Calculated properties

Compound	Space group	Theory	Result
Cu3RuSi3	P1, triclinic	r2SCAN meta-GGA	formation energy -0.20 eV per atom
Co2Pd13Ti5	P4/m, tetragonal	r2SCAN meta-GGA	shear modulus 93 GPa; Young's modulus 240 GPa
PaNi2Ir3	P6/mmm	r2SCAN meta-GGA	formation energy -0.49 eV per atom
(130)-oriented Bi2MoO6 surface	Cmce, orthorhombic	r2SCAN meta-GGA	surface energy 0.49 J/m²
Fe2Se3	Cmc21	r2SCAN meta-GGA	formation energy -0.30 eV per atom
CuHg2Pd2Pt	P4mm, tetragonal	r2SCAN meta-GGA	volume 16.1 Å³ per atom
Mn3VZr2	P63/mmc, hexagonal	r2SCAN meta-GGA	shear modulus 62 GPa; Young's modulus 148 GPa
AgHgSbSnSr2	P3m1, trigonal	r²SCAN+rVV10	density 6.93 g/cm³; energy above competing phases 11 meV/atom; cohesive energy 3.10 eV/atom; states at Fermi level 0.04 per eV per atom
Co5La4Ru	C2/m, monoclinic	DFT (PBEsol)	formation energy -0.09 eV per atom
Be2GeN2O	Pmc21, orthorhombic	r2SCAN meta-GGA	volume 8.7 Å³ per atom
Cu3V2O8	P21/c	r²SCAN+U	shear modulus 46 GPa; Young's modulus 117 GPa
Nb2O5Ta	P1, triclinic	r2SCAN meta-GGA	formation energy -2.72 eV per atom
BiSc3O6	P21/c	r²SCAN+rVV10	formation energy -3.23 eV per atom
B2Fe5P	I4/mcm, tetragonal	r2SCAN meta-GGA	formation energy -0.30 eV per atom
AsSbSeTe2	C2/m, monoclinic	DD-r²SCANH with spin-orbit coupling	calculated band gap 0.64 eV
I2Y	I4/mmm, tetragonal	r2SCAN meta-GGA	magnetic moment 0.00 μB per atom